rVV10 run on TiHfS2Se2 (Cm, #8) finished: volume = 23 Å³ per atom
PET-OMat-S (machine-learned potential) run on PdMoO4 (P2/c) finished: volume = 12 Å³ per atom
N12 run on TiCaBr5 (C2/c, #15) (remark: doubtful) finished: electron effective mass = 3.64 electron masses
revTPSS run on InGa3Al4As8 (C2) finished: electron effective mass = 0.09 electron masses
PET-OMat-S (machine-learned potential) run on TlAsH4 (C2) (remark: without LO-TO splitting) finished: highest zone-center phonon = 2035 cm⁻¹
hybrid DFT (HSE06) run on ordered Sn0.5Si0.125Ge0.375 (Pmm2, #25) finished: calculated band gap = 0.0 eV
HISS run on Co2Nb (P63/mmc, #194), (0001)-plane biaxial strain: +1.6% (remark: doubtful: the cells may be in different spin or electronic states, so their differences needn't come from the stated change) finished: magnetic moment = 1.6 μB per atom
DFT (r2SCAN) run on AlGaInSb3 (Cm, #8) (remark: without LO-TO splitting) finished: highest zone-center phonon = 309 cm⁻¹
MACE-MPA-0+D3(BJ) (machine-learned potential) run on AgScSrTe3 (Cmcm, #63) finished: bulk modulus = 41 GPa
r²SCAN+rVV10 run on Hf2TaS2Se4 (P3m1, #156) finished: density = 7.300 g/cm³, mean distance to the nearest neighbour = 2.586 Å, lattice constant a = 3.625 Å, lattice constant c = 18.34 Å, mean distance from the Hf site to its 6 nearest neighbours = 2.614 Å
DFT (r2SCAN) run on ordered Sn0.75Ge0.25Te (P2/c, #13), uniaxially strained by -3% along [001] finished: energy relative to the unstrained cell = 5.233 meV/atom, uniaxial stress, positive in tension = -1.627 GPa
DFT-PBEsol run on Zn2Rh4HfLi (P4/mmm, #123) finished: density of states within about 0.2 eV of the Fermi level = 0.543 states/eV per atom